Computed values

Within rigid-ion Morse (force field), anticotunnite Li2O (-1.2% biaxial strain parallel to (001)) is found to have a total energy per atom referenced to zero strain of 1.027 meV atom⁻¹ and a ⟨σ∥⟩ (tension positive) of -1.828 GPa.
Within PET-OMat-S (machine-learned potential), Ba2InO3Br (space group P4/nmm) (-2% biaxial strain in the (001) plane) is found to have a total energy per atom referenced to zero strain of 6.238 meV atom⁻¹ and a ⟨σ∥⟩ (tension positive) of -2.572 GPa.
Within GFN1-xTB (tight binding), Sn2GeSi9 (space group P3m1) (+2.4% uniaxial strain along [0001], other dimensions held) is found to have a total energy per atom referenced to zero strain of 6.375 meV atom⁻¹ and an axial stress under uniaxial loading (tensile positive) of 3.419 GPa.
Within PBEsol, InGaBP3 (space group P3m1) (+0.5% biaxial strain parallel to (0001)) is found to have a total energy per atom referenced to zero strain of 0.401 meV atom⁻¹ and a ⟨σ∥⟩ (tension positive) of 0.846 GPa.
δ-Pd2Al3 (space group P-3m1) (+2% biaxial strain parallel to (11-20)) was studied in HSE06 (remark: doubtful), where its total energy per atom referenced to zero strain equals 9.793 meV atom⁻¹.
SrZn2F6 (space group P-31m) (-2% uniaxial strain along [1-100]) was studied in PET-MAD-S 1.6 (machine-learned potential), where its total energy per atom referenced to zero strain equals 1.074 meV atom⁻¹ and its axial stress under uniaxial loading (tensile positive) equals -1.185 GPa.
moganite (SiO2) (space group C2/c) (+1.5% biaxial strain parallel to (100)) was studied in PBEsol, where its total energy per atom referenced to zero strain equals 0.801 meV atom⁻¹ and its ⟨σ∥⟩ (tension positive) equals 0.644 GPa.
intermetallic HfPt2Ga (space group P63/mmc) (+0.75% biaxial strain parallel to (11-20)) was studied in PET-OMAD-S (machine-learned potential), where its total energy per atom referenced to zero strain equals 1.477 meV atom⁻¹ and its ⟨σ∥⟩ (tension positive) equals 1.887 GPa.